Computed values

| Compound | Space group | Functional | Result |
|---|---|---|---|
| Ca2Mn3O8 | C2/m | r²SCAN+U shifted to the HSE06 gap | refractive index along a* (λ = 589 nm) 2.17; real part of the refractive index for E ∥ c at 589 nm 2.33; refractive index along the b axis at 589 nm 2.37 |
| Fe6NiGe6 | Immm | DFT (r2SCAN) | enthalpy of formation 0.03 eV/atom |
| CuFeRhO4 | C2221 | hybrid DFT (HSE06) | computed Eg 1.89 eV |
| Tutton salt (NH4)2Be2NiF8·6H2O | - | r²SCAN+U+rVV10 | Be quadrupolar coupling constant CQ (absolute value) 0.077 MHz; highest nuclear quadrupole resonance frequency of beryllium 0.041 MHz; EFG Vzz (Ni) -2.48 ×10²¹ V/m²; (Vxx − Vyy)/Vzz at the Ni site 0.12; Ni quadrupolar coupling constant CQ (absolute value) 9.72 MHz; highest nuclear quadrupole resonance frequency of nickel 4.87 MHz |